DFT results

ordered Si₀.₅Ge₀.₅ (space group Fm-3m); revPBE; volume: 18.7 Å³/atom
perovskite RbMnF3 (space group Pm-3m), -3% biaxial strain in the (001) plane; PBEsol; volume: 14.5 Å³/atom